LaVO4 (P21/c) was studied in B3LYP, where its theoretical minimum vertical gap between the valence and conduction bands equals 5.53 eV.